| Crystal | Space group | Case | Theory | Remark | Result |
|---|---|---|---|---|---|
| TmNiGa4 | Cmcm | (112) surface | RPBE | - | energy of hydrogen adsorption with the revised Perdew–Burke–Ernzerhof (RPBE) functional -0.33 eV |
| spinel CdAl2S4 | Fd-3m | - | r2SCAN | - | total magnetic moment per atom 0.00 μB/atom |
| MnPd15Se32 | P-1 | (001) surface | r2SCAN | - | E_surf 0.52 J/m2 |
| NiPdSi2 | Pmc21 | (120) facet | r2SCAN | on the PdSi side of (120), S next to Si, H to Ni | ΔE‡_diss(H2S*, r²SCAN) 0.25 eV; transition-state (TS) energy for H2S splitting at the r2SCAN level -0.263 eV; r2SCAN energy of H2S fragments coadsorbed on neighboring sites -1.13 eV |